Calculated properties

Within r²SCAN, a Nb substitutional on Hf neighboring an interstitial H atom in monoclinic hafnium oxide (net magnetization 1 μB (q = +1), 0 μB (q = 0), metastable geometry for q = +1) is found to have a generalised configuration coordinate offset ΔQ between the +1 and 0 charge states of 4.80 amu^½ Å and a largest shift in atomic position between the relaxed +1 and 0 charge states of 1.10 Å. An interstitial Ni atom in α-alumina (total spin moment of 1 μB in the -1 charge state and 0 μB in the -2 charge state) was studied in r²SCAN (remark: one charge is never the lowest (negative U)), where its generalised configuration coordinate offset ΔQ between the -1 and -2 charge states equals 4.43 amu^½ Å and its largest shift in atomic position between the relaxed -1 and -2 charge states equals 0.67 Å. A C substitutional on N in hexagonal boron nitride (total spin moment of 0 μB in the +1 charge state and 1 μB in the 0 charge state) was studied in r²SCAN (remark: one charge would lose its carrier to a band), where its generalised configuration coordinate offset ΔQ between the +1 and 0 charge states equals 0.44 amu^½ Å and its largest shift in atomic position between the relaxed +1 and 0 charge states equals 0.03 Å. C on Si's site next to interstitial Fe in diamond cubic Si in Fd-3m (net spin 3 μB at charge +1 and 2 μB at charge 0, in a metastable form at charge 0) was studied in DD-r2SCAN (remark: the pair isn't bound at some charges), where its generalised configuration coordinate offset ΔQ between the +1 and 0 charge states equals 1.41 amu^½ Å and its largest shift in atomic position between the relaxed +1 and 0 charge states equals 0.08 Å. Al on Ga's site next to a vacancy of Ga in InGaZnO4 in P2/m (with its cations ordered, net spin 1 μB at charge 0 and 0 μB at charge -1) was studied in HSE (remark: one charge is never the lowest (negative U)), where its generalised configuration coordinate offset ΔQ between the 0 and -1 charge states equals 4.48 amu^½ Å and its largest shift in atomic position between the relaxed 0 and -1 charge states equals 0.37 Å. Within DD-r2SCAN, Ca on Al's site next to a vacancy of N in wurtzite AlN in P63mc (net spin 0 μB at charge +2 and 1 μB at charge +1) is found to have a generalised configuration coordinate offset ΔQ between the +2 and +1 charge states of 2.60 amu^½ Å and a largest shift in atomic position between the relaxed +2 and +1 charge states of 0.30 Å.